{"formula": "Ga6P5Sb", "sg": "Cm", "xc": "r2SCAN+rVV10", "cell volume per atom [A^3/atom]": 21.4}
{"formula": "Hf3SiO8", "sg": "Immm", "xc": "SevenNet-l3i5 (machine-learned potential)", "cell volume per atom [A^3/atom]": 11.5}
{"formula": "PdPtCu5", "sg": "Cm", "xc": "GGA-PBEsol", "cell volume per atom [A^3/atom]": 12.5}
{"formula": "LaAlGeO5", "sg": "C2/c", "xc": "PBEsol+D3", "cell volume per atom [A^3/atom]": 11.8}
{"formula": "VCr", "sg": "Cmmm", "xc": "GGA-PBEsol", "cell volume per atom [A^3/atom]": 11.9}
{"formula": "Fr5BrClI3", "sg": "Cm", "xc": "SOGGA", "cell volume per atom [A^3/atom]": 52.9}
{"formula": "MgCd2Cu", "sg": "Fmmm", "xc": "r2SCAN meta-GGA", "cell volume per atom [A^3/atom]": 17.9}
{"formula": "Mg8Rh2Au", "sg": "C2/m", "xc": "GGA-PBEsol", "cell volume per atom [A^3/atom]": 17.9}